{"compound": "Ni6Co3Cu2Al", "space_group": "Immm", "method": "DFT-PBEsol", "Co–neighbour distance averaged over the 12 closest atoms [angstrom]": 2.474}
{"compound": "ordered Zr₀.₅Ti₀.₅Te₂", "space_group": "P2/m", "system": "Ga substituting for Ti, 1 of 4 replaced", "method": "DFT-r2SCAN", "density of states N(E) averaged over approximately E_F ± 0.4 eV [states/eV per atom]": 0.349}
{"compound": "RuRh3", "system": "(100) film, about 8 Å thick, with Os for the outermost Ru", "method": "DFT-PBEsol", "vacuum work function [eV]": 5.32}
{"compound": "Hg₂Zn₂S₃Te", "space_group": "Pm", "system": "Br substituting for S (site 3 of 6), 1 of 12 replaced", "method": "DFT-HSE06", "computed widest band gap in the vicinity of the Fermi level [eV]": 0.258, "computed HOMO-LUMO gap [eV]": 0.000}
{"compound": "ordered Mg₀.₅Zn₀.₅Se", "space_group": "Cm", "system": "neutral O interstitial, supercell size: 24 atoms", "method": "DFT-HSE06", "computed widest band gap in the vicinity of the Fermi level [eV]": 2.875, "computed HOMO-LUMO gap [eV]": 2.875}
{"compound": "delafossite copper(I) gallium oxide", "system": "Mo substituting for Cu, 25% Mo doping", "method": "DFT (LDA)", "remark": "doubtful: the moment doesn't fit the electron count, so bands are partly filled on this k-mesh", "total spin moment m_s of the cell [μB]": 4.595, "maximum local spin moment [μB]": 2.933}
{"compound": "ordered Hf₀.₂₅Ti₀.₇₅Au", "space_group": "Fmm2", "method": "DFT-r2SCAN", "Hill-averaged Poisson ratio": 0.342, "polycrystalline P-wave velocity [km s⁻¹]": 4.027, "transverse wave speed c_T in a polycrystalline solid [km s⁻¹]": 1.975, "elastic Debye temperature θ_D [K]": 254.3}
{"compound": "β-lutetium disilicate", "system": "Ba substituting for Lu, 1 of 6 replaced", "method": "DFT-r2SCAN", "cell parameter a [angstrom]": 6.871, "unit-cell edge length b [angstrom]": 9.030, "cell parameter along the c axis [angstrom]": 4.713, "mean dopant-site bond length (CN = 6) [angstrom]": 2.666, "relative variation of the volume per atom [%]": 3.915}